Relaxed structures from a DFT study of interstitial O near the interface of SiO2 on Si(111)

They can include metastable forms and reference structures, such as a clean host or a free molecule. Learned potentials proposed many of the starting structures, and made any amorphous part.

A periodic cell (H6O86Si182), relaxed in r2SCAN:
274
Lattice="11.5491 0 0 0 13.3358 0 -0.2515 0.7446 30.4363" pbc="T T T"
Si 9.521 3.642 0.542
Si 7.587 0.209 0.621
Si 11.416 0.297 0.689
Si 1.92 3.456 0.722
Si 5.598 3.638 0.743
Si 0.009 6.915 0.728
Si 3.724 6.954 0.724
Si 1.829 10.293 0.712
Si 5.588 10.344 0.685
Si 9.568 10.275 0.662
Si 3.758 0.4 0.774
Si 7.595 6.865 0.831
Si 7.572 2.501 1.274
Si 7.572 9.178 1.338
Si 11.428 2.516 1.448
Si 1.827 12.535 1.433
Si 1.873 5.725 1.472
Si 9.587 5.82 1.474
Si 3.728 9.171 1.512
Si 11.472 9.152 1.486
Si 5.653 12.535 1.495
Si 9.52 12.487 1.474
Si 5.627 5.838 1.556
Si 3.786 2.514 1.737
Si 7.532 2.535 3.647
Si 7.603 9.168 3.743
Si 11.423 2.495 3.833
Si 1.847 5.782 3.839
Si 9.564 5.816 3.829
Si 11.46 9.165 3.839
Si 1.838 12.508 3.811
Si 5.678 12.509 3.849
Si 9.523 12.51 3.834
Si 5.646 5.845 3.888
Si 3.755 9.166 3.857
Si 3.741 2.495 4.029
Si 9.401 1.446 4.475
Si 5.707 1.386 4.642
Si 7.599 4.726 4.562
Si 11.462 4.701 4.641
Si 1.834 8.024 4.606
Si 5.692 8.076 4.62
Si 9.521 8.053 4.59
Si 3.752 11.393 4.631
Si 7.608 11.372 4.593
Si 11.468 11.398 4.625
Si 1.791 1.356 4.687
Si 3.752 4.727 4.72
Si 9.271 1.578 6.802
Si 7.566 4.784 6.93
Si 2.025 1.317 7.045
Si 5.778 1.38 6.991
Si 3.76 4.698 7.05
Si 11.463 4.674 6.989
Si 1.878 7.984 6.963
Si 9.553 8.035 6.965
Si 5.703 8.07 6.979
Si 0.004 11.274 6.988
Si 3.806 11.368 6.992
Si 7.662 11.361 6.957
O 10.753 0.994 7.089
Si 9.448 3.7 7.741
Si 3.917 0.24 7.802
Si 7.642 0.237 7.774
Si 1.837 3.552 7.797
Si 5.714 3.6 7.764
Si -0.063 6.909 7.756
Si 3.8 6.919 7.782
Si 7.609 6.969 7.766
Si 1.909 10.182 7.765
Si 9.581 10.25 7.775
Si 5.732 10.272 7.775
Si 0.264 13.403 7.892
Si 1.87 3.579 10.141
Si 5.747 3.587 10.111
Si 9.556 3.588 10.09
Si -0.043 6.918 10.119
Si 3.802 6.918 10.13
Si 7.64 6.922 10.137
Si 1.868 10.217 10.121
Si 9.581 10.248 10.142
Si 5.733 10.259 10.136
Si 7.671 13.574 10.128
Si 3.836 0.249 10.169
Si -0.026 13.537 10.21
Si -0.074 2.466 10.878
Si 3.821 2.501 10.899
Si 7.661 2.457 10.896
Si 1.88 5.802 10.921
Si 5.712 5.795 10.922
Si 9.58 5.811 10.889
Si 3.8 9.138 10.899
Si 7.657 9.149 10.931
Si 1.909 12.425 10.928
Si -0.061 9.123 10.954
Si 5.756 12.468 10.958
Si 9.562 12.458 10.972
Si 7.682 2.449 13.245
Si -0.068 2.473 13.227
Si 3.837 2.527 13.247
Si 9.601 5.819 13.238
Si 3.792 9.138 13.24
Si 1.897 5.802 13.285
Si 5.71 5.782 13.284
Si -0.074 9.117 13.333
Si 7.663 9.154 13.296
Si 1.877 12.421 13.266
Si 5.742 12.47 13.324
Si 9.53 12.47 13.348
Si 1.903 1.357 13.85
Si 7.685 4.682 13.948
Si 5.736 1.389 14.034
Si -0.037 4.688 14.032
Si 5.721 8.028 13.971
Si 9.591 1.373 14.127
Si 1.89 8.02 14.069
Si 9.534 7.998 14.143
Si 3.807 11.338 14.061
Si -0.091 11.356 14.081
Si 3.788 4.714 14.197
Si 7.62 11.338 14.216
Si 1.942 1.337 16.136
Si 7.712 4.649 16.262
Si 5.711 8.032 16.289
Si 5.731 1.402 16.375
Si -0.005 4.703 16.382
Si 1.901 8.026 16.424
Si 3.764 11.332 16.405
Si 11.395 11.35 16.44
Si 9.62 1.397 16.523
Si 9.495 7.933 16.54
Si 3.79 4.721 16.647
Si 7.57 11.32 16.641
Si 3.813 13.579 17.047
Si 1.785 10.265 17.117
Si 0.082 13.611 17.079
Si 1.827 3.443 17.164
Si 5.819 3.629 17.171
Si 7.467 6.779 17.177
Si -0.021 6.917 17.186
Si 7.622 13.637 17.189
Si 9.632 3.668 17.254
Si 3.868 7.039 17.328
Si 5.577 10.144 17.307
Si 9.512 10.148 17.327
H 3.763 13.627 18.526
O 1.531 2.99 18.742
O 6.932 6.457 18.731
O 1.662 10.304 18.75
O 0.551 13.781 18.662
O 7.427 0.539 18.813
O 6.167 3.857 18.779
O 9.745 3.902 18.894
O 4.144 7.428 18.935
O 5.258 9.836 18.92
O 9.578 9.922 18.976
Si 0.172 6.819 19.517
Si 1.2 1.629 19.562
Si 6.577 5.158 19.667
H 1.206 5.833 19.907
Si 4.544 8.713 19.88
O 10.25 6.282 20.047
O 0.604 8.283 20.13
O 7.983 11.66 20.06
Si 9.535 4.822 20.225
Si 1.62 9.557 20.173
Si 8.033 13.267 20.166
O 2.54 1.088 20.281
Si 8.911 10.375 20.378
O 9.545 13.779 20.36
O 7.941 4.891 20.491
O 3.146 9.18 20.549
O 0.126 1.916 20.728
O 5.314 5.363 20.671
O 7.994 9.239 21.064
O 5.538 8.475 21.159
O 1.118 10.644 21.248
Si 10.642 0.899 21.448
O 10.048 10.748 21.441
O 7.201 13.756 21.427
O 4.775 1.395 21.545
O 10.174 4.173 21.54
Si 3.176 1.465 21.709
Si -0.117 11.302 22.033
O -0.131 12.915 21.954
O 2.722 2.962 22.144
Si 6.716 9.165 22.059
Si 5.184 5.513 22.279
Si 6.033 0.875 22.402
O 1.369 6.811 22.6
O 6.31 10.641 22.59
O 10.009 1.786 22.655
O 6.63 6.108 22.674
O 3.928 6.443 22.743
Si 10.441 3.345 22.886
O 2.659 13.774 22.86
H 0.59 7.223 22.979
O 5.114 4.109 23.079
O 0.431 3.405 23.283
O 5.56 12.991 23.322
O 6.618 2.016 23.367
Si 2 3.384 23.541
O 7.096 8.42 23.467
Si 2.549 6.342 23.611
O -0.01 10.852 23.567
Si 6.038 11.569 23.883
Si 7.012 6.9 24.013
Si 5.994 3.273 24.142
O 9.69 4.024 24.13
O 2.454 4.81 24.084
Si 2.281 0.705 24.422
O 8.414 6.339 24.63
O 2.374 2.294 24.674
O 0.757 13.611 24.688
O 7.216 4.07 24.804
O 4.825 11.034 24.8
O 7.338 11.752 24.846
O 2.299 10.873 24.935
H 9.869 13.068 24.857
O 5.778 6.618 25.05
O 2.385 7.158 25.011
Si 0.717 10.583 24.971
Si 8.636 4.774 25.063
O 0.575 9.02 25.294
O 5.032 2.829 25.361
O 3.315 13.237 25.368
Si 3.548 11.648 25.581
Si 11.108 13.059 25.631
Si 1.479 7.946 26.092
O 0.025 11.553 26.063
Si 7.544 11.997 26.437
O 9.078 4.667 26.613
Si 5.721 6.265 26.637
O 7.529 13.572 26.804
Si 5.076 3.243 26.924
O 8.944 11.318 26.889
O 10.918 13.969 26.942
O 5.782 4.701 27.027
O 0.359 7.137 26.966
O 7.036 7.022 27.149
O 2.485 8.619 27.171
O 3.757 11.424 27.172
O 4.357 6.8 27.284
O 6.367 11.29 27.261
O 3.611 3.308 27.576
O 5.902 2.123 27.735
O 8.464 2.439 27.842
O 10.925 3.156 27.777
O 10.631 9.385 27.782
O 1.547 1.754 27.907
Si 9.418 3.728 27.887
Si 7.298 1.353 27.951
Si -0.054 1.66 28.031
Si 3.765 8.1 28.017
O 4.918 9.226 28.024
Si 5.025 10.837 27.997
O 9.469 7.063 28.074
Si 10.909 7.798 28.068
Si 9.309 10.284 28.077
O 8.065 9.248 28.227
Si 7.969 7.635 28.279
Si 2.665 2.625 28.682
O 9.253 4.476 29.318
O 7.311 14.022 29.422
O 11.061 1.096 29.481
O 0.004 7.631 29.532
O 3.351 7.718 29.518
O 9.464 11.113 29.453
O 5.061 11.361 29.514
O 3.497 1.575 29.607
O 1.949 3.8 29.564
H 5.1 4.447 29.712
O 7.274 7.23 29.664
H 1.593 10.993 29.656

A periodic cell (H6O86Si182), relaxed in r2SCAN:
274
Lattice="11.5491 0 0 0 13.3358 0 -0.2515 0.7446 30.4363" pbc="T T T"
Si 9.532 3.627 0.534
Si 7.598 0.197 0.601
Si 9.583 10.257 0.629
Si 11.432 0.283 0.656
Si 3.781 0.389 0.733
Si 1.956 3.453 0.696
Si 5.654 3.621 0.74
Si 0.028 6.875 0.688
Si 3.752 6.937 0.724
Si 1.859 10.269 0.673
Si 5.607 10.327 0.677
Si 7.614 6.851 0.828
Si 7.613 2.472 1.314
Si 7.592 9.164 1.328
Si 11.457 2.514 1.393
Si 11.492 9.113 1.406
Si 1.851 12.519 1.379
Si 9.53 12.47 1.424
Si 1.897 5.714 1.465
Si 9.605 5.804 1.47
Si 3.75 9.155 1.507
Si 5.668 12.522 1.477
Si 5.655 5.818 1.563
Si 3.827 2.505 1.698
Si 7.601 2.49 3.696
Si 11.478 9.097 3.749
Si 7.619 9.157 3.733
Si 11.47 2.504 3.766
Si 1.876 5.771 3.832
Si 9.581 5.802 3.827
Si 1.856 12.494 3.752
Si 5.691 12.5 3.834
Si 9.538 12.475 3.77
Si 5.682 5.821 3.898
Si 3.774 9.153 3.851
Si 3.805 2.493 3.988
Si 9.511 1.394 4.47
Si 11.478 11.325 4.466
Si 1.837 1.371 4.583
Si 7.637 4.692 4.582
Si 11.489 4.696 4.629
Si 1.849 8.014 4.593
Si 9.536 8.043 4.579
Si 5.712 8.06 4.617
Si 3.76 11.387 4.611
Si 7.621 11.364 4.578
Si 5.741 1.365 4.659
Si 3.777 4.713 4.716
Si 9.508 1.412 6.797
Si 11.49 11.312 6.792
Si 1.873 1.38 6.938
Si 7.642 11.37 6.947
Si 5.747 1.359 7.019
Si -0.057 4.709 6.982
Si 3.784 4.71 7.05
Si 7.65 4.705 6.954
Si 1.859 8.038 6.957
Si 5.72 8.057 6.977
Si 9.555 8.061 6.964
Si 3.779 11.384 6.976
Si 11.434 0.233 7.376
Si 9.569 3.581 7.735
Si 1.839 10.271 7.73
Si 7.682 0.245 7.763
Si 3.783 0.264 7.783
Si 1.845 3.585 7.788
Si 5.734 3.595 7.767
Si 3.787 6.946 7.77
Si 7.636 6.933 7.762
Si 11.482 6.941 7.753
Si 5.713 10.279 7.763
Si 9.576 10.294 7.755
O 11.129 13.395 8.959
Si 1.86 3.587 10.146
Si 5.745 3.6 10.116
Si 9.57 3.58 10.101
Si -0.052 6.939 10.118
Si 3.79 6.942 10.122
Si 7.638 6.939 10.136
Si 1.825 10.265 10.103
Si 5.716 10.278 10.126
Si 9.577 10.299 10.149
Si 7.675 13.579 10.14
Si 3.786 0.27 10.164
Si 11.431 13.566 10.542
Si 3.813 2.518 10.906
Si 7.659 2.465 10.903
Si 1.872 5.818 10.916
Si 5.703 5.815 10.917
Si 9.575 5.817 10.879
Si 3.768 9.172 10.876
Si 7.649 9.175 10.919
Si 5.728 12.492 10.937
Si -0.074 2.525 10.995
Si -0.081 9.147 10.955
Si 1.887 12.447 10.989
Si 9.474 12.445 11.163
Si 9.592 5.829 13.234
Si 3.767 9.161 13.227
Si -0.074 2.51 13.325
Si 3.825 2.541 13.256
Si 7.672 2.462 13.255
Si 1.886 5.817 13.286
Si 5.695 5.799 13.281
Si -0.091 9.135 13.338
Si 7.642 9.172 13.294
Si 1.856 12.433 13.32
Si 5.715 12.485 13.319
Si 9.461 12.459 13.492
Si 1.898 1.374 13.891
Si 7.672 4.699 13.946
Si 5.724 1.402 14.041
Si 5.697 8.046 13.965
Si -0.047 4.729 14.078
Si 1.874 8.037 14.068
Si 9.516 8.011 14.134
Si -0.115 11.362 14.128
Si 3.79 11.35 14.082
Si 9.568 1.392 14.177
Si 3.777 4.729 14.201
Si 7.553 11.33 14.283
Si 1.938 1.353 16.174
Si 7.704 4.665 16.261
Si 5.694 8.053 16.288
Si 5.721 1.416 16.385
Si -0.011 4.737 16.419
Si 1.89 8.043 16.427
Si 3.758 11.346 16.423
Si 9.481 7.948 16.53
Si 11.386 11.359 16.483
Si 9.604 1.417 16.564
Si 3.782 4.737 16.654
Si 7.54 11.326 16.693
Si 1.783 10.276 17.139
Si 0.069 13.627 17.105
Si 3.811 13.59 17.073
Si 1.819 3.464 17.189
Si 5.814 3.646 17.172
Si 7.455 6.797 17.166
Si -0.036 6.952 17.205
Si 7.604 13.652 17.219
Si 9.623 3.692 17.271
Si 3.855 7.053 17.333
Si 5.558 10.153 17.339
Si 9.498 10.152 17.343
H 3.782 13.628 18.553
O 0.538 0.465 18.688
O 6.93 6.479 18.724
O 7.403 0.557 18.843
O 1.524 3.013 18.768
O 6.172 3.876 18.777
O 1.685 10.297 18.774
O 9.735 3.928 18.91
O 4.124 7.439 18.941
O 5.231 9.844 18.947
O 9.577 9.889 18.986
Si 0.16 6.848 19.534
Si 1.194 1.648 19.583
Si 6.576 5.182 19.66
H 1.198 5.856 19.901
Si 4.527 8.711 19.901
O 8.016 11.665 20.033
O 10.242 6.305 20.069
Si 9.526 4.846 20.24
O 0.59 8.302 20.167
Si 1.62 9.565 20.203
Si 8.033 13.269 20.178
O 2.538 1.1 20.29
Si 8.917 10.37 20.382
O 9.531 13.818 20.38
O 7.932 4.919 20.498
O 3.137 9.169 20.592
O 5.309 5.393 20.657
O 0.126 1.933 20.755
O 7.984 9.253 21.076
O 5.535 8.469 21.168
O 1.125 10.668 21.265
O 10.054 10.745 21.444
Si 10.636 0.919 21.468
O 4.78 1.383 21.543
O 7.194 13.695 21.455
O 10.162 4.188 21.551
Si 3.182 1.465 21.716
Si -0.121 11.313 22.045
O -0.149 12.925 21.964
Si 6.703 9.177 22.064
O 2.738 2.961 22.162
Si 5.188 5.534 22.264
Si 6.032 0.865 22.41
O 1.357 6.751 22.591
O 6.281 10.656 22.579
O 10.02 1.808 22.683
O 6.629 6.135 22.665
O 3.924 6.449 22.734
Si 10.452 3.37 22.898
O 2.665 13.772 22.864
O 5.131 4.119 23.044
H 0.564 7.14 22.965
O 6.636 2.025 23.34
O 0.446 3.445 23.279
O 5.547 13.008 23.359
O 7.083 8.443 23.48
Si 2.011 3.389 23.554
Si 2.551 6.331 23.608
O -0.02 10.863 23.579
Si 6.023 11.571 23.884
Si 7.004 6.917 24.013
Si 6.006 3.282 24.108
O 9.712 4.056 24.143
O 2.491 4.804 24.108
Si 2.275 0.7 24.423
O 8.405 6.357 24.632
O 2.357 2.288 24.685
O 0.749 13.6 24.669
O 7.224 4.078 24.776
O 4.815 11.03 24.804
O 7.335 11.732 24.833
H 9.861 13.051 24.846
O 2.293 10.867 24.943
O 5.767 6.62 25.041
O 2.379 7.173 24.988
Si 0.709 10.588 24.981
Si 8.634 4.792 25.06
O 5.034 2.832 25.316
O 0.561 9.025 25.303
O 3.301 13.233 25.378
Si 3.541 11.645 25.587
Si 11.1 13.06 25.618
Si 1.467 7.939 26.08
O 0.024 11.563 26.075
Si 7.549 11.97 26.423
O 9.061 4.674 26.613
Si 5.708 6.254 26.624
O 7.548 13.543 26.794
O 10.908 0.661 26.909
Si 5.08 3.231 26.883
O 0.343 7.107 26.925
O 8.948 11.276 26.858
O 5.784 4.688 27
O 7.016 7.014 27.148
O 2.464 8.593 27.18
O 6.37 11.269 27.25
O 3.758 11.418 27.177
O 4.339 6.777 27.271
O 3.616 3.296 27.534
O 5.906 2.103 27.68
O 8.468 2.425 27.809
O 10.92 3.172 27.781
O 10.636 9.351 27.79
Si 7.301 1.34 27.921
O 1.543 1.763 27.889
Si 9.404 3.726 27.879
Si -0.058 1.671 28.009
Si 10.904 7.755 28.043
Si 3.758 8.08 28.008
O 4.911 9.207 27.996
Si 5.029 10.817 27.986
O 9.457 7.037 28.051
Si 9.312 10.257 28.058
O 8.065 9.227 28.222
Si 7.963 7.615 28.271
Si 2.679 2.623 28.65
O 9.215 4.463 29.312
O 9.46 11.109 29.419
O 7.297 14.033 29.402
O 11.059 1.083 29.45
O 1.987 3.81 29.536
O 0.016 7.54 29.493
O 3.374 7.702 29.518
O 5.076 11.331 29.506
O 3.516 1.57 29.568
H 1.652 10.96 29.618
H 5.213 4.424 29.699
O 7.281 7.211 29.663

A periodic cell (H6O86Si182), relaxed in HSE06:
274
Lattice="11.5491 0 0 0 13.3358 0 -0.2515 0.7446 30.4363" pbc="T T T"
Si 9.538 3.623 0.541
Si 7.596 0.206 0.621
Si 9.582 10.256 0.647
Si 11.439 0.284 0.675
Si 1.96 3.456 0.721
Si 0.026 6.88 0.7
Si 3.755 6.938 0.732
Si 1.857 10.274 0.701
Si 5.603 10.329 0.688
Si 3.782 0.394 0.76
Si 5.66 3.623 0.77
Si 7.618 6.855 0.847
Si 7.619 2.476 1.338
Si 7.59 9.168 1.347
Si 11.461 2.514 1.411
Si 11.492 9.115 1.427
Si 1.853 12.521 1.405
Si 9.531 12.473 1.433
Si 1.898 5.72 1.474
Si 9.608 5.801 1.48
Si 3.749 9.154 1.52
Si 5.668 12.523 1.492
Si 5.658 5.822 1.578
Si 3.831 2.508 1.722
Si 7.603 2.493 3.714
Si 7.618 9.16 3.747
Si 11.471 2.506 3.781
Si 1.876 5.775 3.839
Si 9.583 5.802 3.836
Si 11.477 9.098 3.765
Si 1.856 12.496 3.772
Si 5.691 12.5 3.845
Si 9.539 12.478 3.779
Si 5.683 5.824 3.911
Si 3.774 9.154 3.862
Si 3.806 2.495 4.007
Si 9.512 1.395 4.483
Si 11.477 11.326 4.476
Si 1.837 1.373 4.595
Si 7.638 4.696 4.592
Si 11.49 4.698 4.637
Si 1.85 8.016 4.603
Si 9.535 8.043 4.588
Si 5.713 8.062 4.628
Si 3.761 11.387 4.621
Si 7.622 11.367 4.588
Si 5.743 1.365 4.669
Si 3.777 4.718 4.724
Si 9.508 1.413 6.808
Si 11.488 11.314 6.798
Si 1.873 1.383 6.945
Si 5.746 1.359 7.025
Si -0.057 4.712 6.987
Si 7.65 4.708 6.959
Si 1.859 8.039 6.963
Si 5.72 8.059 6.985
Si 9.553 8.061 6.969
Si 3.779 11.384 6.983
Si 7.642 11.371 6.953
Si 3.783 4.713 7.055
Si 11.435 0.234 7.381
Si 9.568 3.585 7.737
Si 1.838 10.271 7.733
Si 7.681 0.246 7.766
Si 3.783 0.265 7.785
Si 1.845 3.588 7.79
Si 5.733 3.596 7.767
Si 3.787 6.948 7.773
Si 7.635 6.934 7.766
Si 11.481 6.942 7.756
Si 5.713 10.281 7.767
Si 9.575 10.293 7.757
O 11.139 13.391 8.962
Si 1.859 3.588 10.146
Si 5.743 3.601 10.113
Si 9.568 3.584 10.101
Si -0.054 6.94 10.117
Si 3.788 6.943 10.122
Si 7.636 6.939 10.136
Si 1.823 10.265 10.103
Si 5.714 10.279 10.126
Si 9.575 10.299 10.146
Si 7.673 13.58 10.139
Si 3.784 0.271 10.164
Si 11.432 13.567 10.543
Si 3.812 2.519 10.901
Si 7.657 2.466 10.898
Si 1.87 5.819 10.911
Si 5.701 5.815 10.912
Si 9.573 5.82 10.877
Si 3.766 9.172 10.872
Si 7.648 9.175 10.914
Si 5.726 12.494 10.933
Si -0.077 2.528 10.989
Si -0.083 9.147 10.952
Si 1.887 12.446 10.988
Si 9.473 12.446 11.155
Si 3.824 2.543 13.248
Si 7.669 2.463 13.246
Si 9.589 5.831 13.23
Si 3.764 9.161 13.218
Si -0.077 2.512 13.315
Si 1.883 5.818 13.277
Si 5.692 5.798 13.273
Si -0.096 9.135 13.332
Si 7.64 9.171 13.285
Si 1.853 12.433 13.315
Si 5.711 12.488 13.311
Si 9.458 12.459 13.481
Si 1.896 1.376 13.875
Si 7.668 4.699 13.936
Si 5.722 1.403 14.035
Si 5.694 8.046 13.951
Si -0.05 4.729 14.068
Si 1.871 8.037 14.056
Si 9.513 8.012 14.13
Si 3.789 11.35 14.071
Si 11.43 11.362 14.117
Si 9.565 1.392 14.161
Si 3.773 4.731 14.19
Si 7.548 11.329 14.265
Si 1.938 1.354 16.155
Si 7.698 4.664 16.249
Si 5.69 8.052 16.271
Si 5.72 1.417 16.377
Si -0.014 4.735 16.406
Si 1.884 8.042 16.411
Si 3.752 11.346 16.408
Si 9.602 1.418 16.542
Si 9.476 7.949 16.525
Si 11.38 11.36 16.469
Si 3.776 4.74 16.635
Si 7.531 11.326 16.666
Si 1.777 10.274 17.12
Si 0.07 13.63 17.083
Si 3.807 13.59 17.054
Si 1.818 3.462 17.174
Si 5.805 3.65 17.16
Si 7.448 6.795 17.152
Si -0.04 6.948 17.193
Si 7.606 13.648 17.199
Si 9.618 3.691 17.251
Si 3.852 7.057 17.316
Si 5.554 10.152 17.318
Si 9.487 10.159 17.329
H 3.769 13.628 18.533
O 0.543 0.471 18.661
O 6.919 6.476 18.704
O 7.419 0.539 18.821
O 1.53 3.007 18.75
O 6.149 3.887 18.765
O 1.68 10.287 18.751
O 9.726 3.928 18.887
O 4.127 7.446 18.92
O 5.237 9.842 18.924
O 9.549 9.919 18.971
Si 0.168 6.837 19.521
Si 1.201 1.644 19.563
Si 6.567 5.185 19.648
H 1.211 5.852 19.883
Si 4.533 8.715 19.881
O 10.258 6.285 20.06
O 0.603 8.292 20.144
O 8.007 11.677 20.076
Si 9.522 4.838 20.221
Si 1.624 9.559 20.18
Si 8.034 13.282 20.173
O 2.544 1.101 20.273
Si 8.91 10.375 20.382
O 9.534 13.819 20.368
O 7.93 4.926 20.47
O 3.143 9.174 20.565
O 0.135 1.914 20.739
O 5.314 5.391 20.662
O 7.982 9.252 21.067
O 5.536 8.476 21.151
O 1.125 10.659 21.24
O 10.062 10.716 21.437
O 7.194 13.758 21.429
Si 10.643 0.905 21.453
O 4.769 1.38 21.548
O 10.133 4.163 21.533
Si 3.174 1.461 21.706
O -0.158 12.904 21.946
Si -0.117 11.294 22.03
O 2.726 2.955 22.15
Si 6.708 9.161 22.059
Si 5.192 5.52 22.27
Si 6.027 0.866 22.404
O 1.374 6.768 22.591
O 6.287 10.624 22.605
O 10.035 1.791 22.671
O 6.633 6.11 22.675
O 3.934 6.436 22.751
Si 10.443 3.358 22.88
O 2.65 13.771 22.85
O 5.133 4.105 23.046
H 0.588 7.168 22.963
O 0.435 3.461 23.25
O 5.564 12.98 23.321
O 6.607 2.004 23.371
Si 1.995 3.387 23.535
O 7.106 8.413 23.459
Si 2.553 6.326 23.61
O 0.002 10.844 23.561
Si 6.026 11.56 23.89
Si 7.02 6.898 24.012
Si 5.996 3.277 24.124
O 9.7 4.028 24.13
O 2.477 4.796 24.092
Si 2.264 0.697 24.408
O 8.415 6.332 24.633
O 2.331 2.284 24.664
O 0.748 13.584 24.667
O 7.222 4.062 24.786
O 4.811 11.041 24.809
O 7.326 11.737 24.852
H 9.855 13.078 24.873
O 2.367 7.151 24.999
Si 0.713 10.579 24.971
O 2.293 10.87 24.958
Si 8.638 4.766 25.06
O 5.79 6.627 25.051
O 5.018 2.856 25.335
O 0.572 9.018 25.297
O 3.299 13.239 25.358
Si 3.538 11.657 25.589
Si 11.106 13.054 25.627
Si 1.461 7.927 26.084
O 0.009 11.546 26.055
Si 7.537 11.969 26.442
O 9.075 4.646 26.61
Si 5.716 6.266 26.632
O 7.531 13.537 26.821
Si 5.082 3.248 26.9
O 0.33 7.112 26.933
O 8.935 11.28 26.882
O 10.954 13.973 26.933
O 5.784 4.703 27.013
O 7.018 7.02 27.169
O 2.453 8.574 27.189
O 3.757 11.447 27.18
O 4.347 6.791 27.27
O 6.36 11.264 27.262
O 3.629 3.311 27.571
O 5.917 2.121 27.683
O 8.48 2.41 27.814
O 10.928 3.153 27.785
O 10.626 9.353 27.794
Si 7.299 1.345 27.937
O 1.562 1.776 27.912
Si 9.415 3.708 27.883
Si -0.035 1.663 28.027
Si 3.752 8.08 28.015
O 4.883 9.223 27.997
Si 5.014 10.828 27.995
O 9.455 7.04 28.065
Si 10.897 7.762 28.053
Si 9.306 10.257 28.073
O 8.064 9.227 28.234
Si 7.964 7.619 28.288
Si 2.689 2.635 28.68
O 9.227 4.437 29.32
O 7.287 0.725 29.424
O 9.46 11.094 29.44
O 11.087 1.084 29.471
O 0.003 7.556 29.506
O 3.388 7.699 29.528
O 5.07 11.327 29.518
O 3.516 1.579 29.599
O 1.995 3.817 29.565
H 1.645 10.975 29.647
H 5.225 4.422 29.731
O 7.293 7.223 29.683
